PBE+D3(BJ) run on InSbSeTe₂ (R3m, rhombohedral), ultrathin sheet, 1L finished: mean nearest-neighbour distance = 2.897 Å, vertical distance between the top and bottom atoms = 6.959 Å, lattice parameter a = 4.188 Å
DFT-PBE run on (100) orthorhombic bismuth selenide surface (Pnma, orthorhombic), 5.8 Å slab finished: mean nearest-neighbour distance = 2.767 Å, distance between the top and bottom atomic planes of the slab = 5.531 Å, minimum interatomic distance = 2.689 Å
PBE+D3(BJ) run on gamma-zinc chloride, ultrathin sheet, 1L finished: mean nearest-neighbour distance = 2.290 Å, vertical distance between the top and bottom atoms = 2.787 Å, lattice parameter a = 3.635 Å
DFT-PBE run on (101) Mo₅Ti surface (P4/mmm, tetragonal), 6.0 Å slab finished: mean nearest-neighbour distance = 2.561 Å, distance between the top and bottom atomic planes of the slab = 4.619 Å, minimum interatomic distance = 2.495 Å
DFT-PBE run on galena (lead sulfide) (Fm3̄m, cubic), (110) face, 10.6 Å slab finished: mean nearest-neighbour distance = 2.873 Å, distance between the top and bottom atomic planes of the slab = 8.280 Å, minimum interatomic distance = 2.833 Å
DFT-PBEsol run on (001) Ge₂O₆Ti surface (C2, monoclinic), 17.3 Å slab finished: mean nearest-neighbour distance = 1.763 Å, distance between the top and bottom atomic planes of the slab = 15.03 Å, minimum interatomic distance = 1.740 Å
DFT-PBE run on (112̄0) IGZO surface (R3m, rhombohedral), 8.4 Å slab finished: mean nearest-neighbour distance = 1.967 Å, distance between the top and bottom atomic planes of the slab = 6.922 Å, minimum interatomic distance = 1.868 Å
r²SCAN+D3(BJ) run on cadmium chloride (R3̄m, rhombohedral), ultrathin sheet, 1L finished: mean nearest-neighbour distance = 2.642 Å, vertical distance between the top and bottom atoms = 2.888 Å, lattice parameter a = 3.832 Å
DFT-PBEsol run on Ti2NbN3 (I4/mmm), (001) surface, 19.2 Å film finished: mean nearest-neighbour distance = 2.082 Å, distance between the top and bottom atomic planes of the slab = 17.23 Å, minimum interatomic distance = 2.020 Å
DFT-PBEsol run on (001) rutile vanadium dioxide surface (P4₂/mnm, tetragonal), 7.0 Å slab finished: mean nearest-neighbour distance = 1.821 Å, distance between the top and bottom atomic planes of the slab = 5.597 Å, minimum interatomic distance = 1.761 Å
DFT-PBE run on (112̄0) L11 CuNi surface, 6.3 Å slab finished: mean nearest-neighbour distance = 2.432 Å, distance between the top and bottom atomic planes of the slab = 5.008 Å, minimum interatomic distance = 2.375 Å
DFT (LDA) run on Cu2InAlO4 (C2/m), (010) surface, 7.5 Å film finished: mean nearest-neighbour distance = 1.845 Å, distance between the top and bottom atomic planes of the slab = 6.270 Å, minimum interatomic distance = 1.748 Å
DFT-PBE run on (100) AgInTe₂ surface (P4̄2₁m, tetragonal), 7.3 Å slab finished: mean nearest-neighbour distance = 2.759 Å, distance between the top and bottom atomic planes of the slab = 6.953 Å, minimum interatomic distance = 2.717 Å
DFT-PBEsol run on (101̄0) N₃VZr₂ surface (P3̄m1, trigonal), 5.4 Å slab (remark: doubtful) finished: mean nearest-neighbour distance = 2.009 Å, distance between the top and bottom atomic planes of the slab = 4.173 Å, minimum interatomic distance = 1.848 Å
PBE+D3(BJ) run on NbTe₄W (Pmn2₁, orthorhombic), ultrathin sheet, 1L finished: mean nearest-neighbour distance = 2.770 Å, vertical distance between the top and bottom atoms = 4.287 Å, lattice parameter a = 3.309 Å, length of lattice vector b = 6.483 Å
DFT-PBEsol run on (112̄0) ordered CeP₀.₅As₀.₅ surface (R3̄m, rhombohedral), 4.1 Å slab finished: mean nearest-neighbour distance = 2.726 Å, distance between the top and bottom atomic planes of the slab = 2.117 Å, minimum interatomic distance = 2.697 Å